Task: estimate the r2SCAN+rVV10 result for the etch step *Al + *NH2 + HF(g) → *Al-F + NH3(g) (HF turning NH2 into NH3) on (10-10) surface of AlN with one NH2 bonded to each outermost aluminum atom and one H to each outermost nitrogen atom (0.93 nm² slab model).
Answer: length of the newly formed Al–F bond in the product 1.69 Å

Q: What does r2SCAN+rVV10 give for the etch step *AlF3 + *O + HF(g) + H2O(g) → *AlF3-F + *O-H + H2O(g) (HF splitting its H-F bond over AlF3 and O, with H2O as the proton's relay) on fluorinated α-Al2O3(0001), with 15.3 bridging F per nm² (1.37 nm² slab model) (remark: a surface atom is also pulled from its site)?
A: The length of the newly formed Al–F bond in the product is 1.62 Å and the length of the newly formed O–H bond in the product is 0.98 Å.